DFT results

DD-PBE0 on HSE06 geometries gives a Ge substitutional neighboring a Mg substitutional in diamond (carbon) (charge +1, spin 1/2, about Cs symmetry, nucleus: C with 4 C at 1.49 to 1.54 Å, 2.42 Å from the atom with the most spin) an isotropic ¹³C hyperfine coupling constant of 5.51 MHz, an axial component b of the carbon-13 hyperfine tensor (A∥ = a + 2b) of 2.43 MHz and a spin density integrated over the atom's Voronoi cell of 0.016 electrons.